Computed values

crystal; symmetry; system; method; remark; result; experiment
LiBiO3; R3c, #161; keeping the LiNbO3 lattice; PBE0@PBE; -; calculated VBM–CBM gap 2.8 eV; unstrained LiBiO3 (Pccn): optical gap = 1.8 eV (diffuse reflectance)
NbW2CN2; P-6m2, #187; -; PET-OMAD-S (machine-learned potential); -; average volume per atom 10 Å3/atom; -
PtAg3; Pm-3m, #221; -; PW91; -; "N(E) within ~0.2 eV of E_F 0.282 states/eV per atom; average Fermi velocity 8.598 10⁵ m/s"; -
Sr2SBr2; Ibam; -; PBE; -; electron effective mass 0.38 m0; -
Be12Ta; I4/mmm, #139; -; PBE; -; N(E) within ~0.4 eV of E_F 0.184 states/eV per atom; -
LiAlS2; Pmmm, #47; -; PET-OMAD-S (machine-learned potential); -; formation energy -0.9 eV/atom; -
Ge2Ga2Te5; P-3m1; -2.4% biaxial strain in the (0001) plane; rVV10; -; average in-plane normal stress (+ tensile, − compressive) -1.889 GPa; -
MnFeCo2Ni4; Pmm2, #25; -0.5% equibiaxial strain in (010); PBE; -; total magnetic moment per atom 1.4 μB per atom; -
Fe2PtNi; Pmmm, #47; -; PBEsol; -; "N(E) within ~0.2 eV of E_F 0.636 states/eV per atom; average Fermi velocity 3.977 10⁵ m/s; electron spin polarization in an energy window around E_F -40.91 %; maximum atom-resolved spin moment 2.671 Bohr magnetons"; -
CrFePtAu; Pmm2, #25; -; LDA; -; calculated VBM–CBM gap 0.0 eV; -
ordered Cd0.5Hg0.5I2; P-4m2, #115; -; PBE+D3; -; average volume per atom 42 Å3/atom; -
BaTiPCl; R3m, #160; -; PBE; doubtful; N(E) within ~0.2 eV of E_F 0.580 states/eV per atom; -
Ti3Nb2CN4; R3m, #160; -; PET-OMAD-S (machine-learned potential); -; elastic stiffness constant C44 189.7 GPa; -
Hf2Zr3O10; R-3m; -; mBJ; -; electron effective mass 1.40 m0; -
Ga5AlN6; P3m1; +1% uniaxial strain along [11-20]; MACE-MPA-0 (machine-learned potential); -; average volume per atom 12 Å3/atom; -
ordered Mg0.5Hg0.5S; R3m, #160; -; PBE0@PBE; -; calculated lowest direct bandgap 2.378 eV; -
MnTe; Cmc21, #36; -0.75% axial strain in the [010] direction; vdW-DF2; doubtful: the k-points may have missed a band edge, or a crossing of bands; electron effective mass 1.89 m0; -
CdMgTe2; P-6m2; -; rev-vdW-DF2; -; "lattice parameter a 4.634 angstrom; cell parameter along the c axis 15.39 angstrom; volumetric mass density 4.548 g/cc; mean nearest-neighbour (NN) spacing 2.804 angstrom"; -
Si5C3Ge2; I-4m2, #119; +3% equibiaxial strain in (001); PBEsol; -; average volume per atom 14 Å3/atom; -
PtIr3GeSi3; Pm, #6; -; PBEsol; doubtful: it includes the strain energy of another functional's geometry; formation energy -0.7 eV/atom; -
Fe3CoPt4Ni4; Pmm2, #25; +1% axial strain in the [100] direction; PET-OMat-S (machine-learned potential); -; average volume per atom 13 Å3/atom; -
SnS2; I-42d, #122; -; SevenNet-l3i5 (machine-learned potential); doubtful: it relaxed to a cell whose proportions differ from the given one's by over 8%; formation energy -0.3 eV/atom; SnS2 (berndtite, P-3m1): formation enthalpy = -153.6 kJ/mol (298 K)
ordered In0.5Ga0.5S; P-6m2, #187; +3% axial strain in the [0001] direction; PBE+D3(BJ); without LO-TO splitting; maximum zone-center phonon frequency (no LO-TO splitting) 333 cm-1; -
BiSbS3; -; two-dimensional (2D) nanosheet, -0.75% in-plane uniaxial strain perpendicular to the shortest lattice vector; PBE; doubtful; electron affinity χ 5.2 eV; -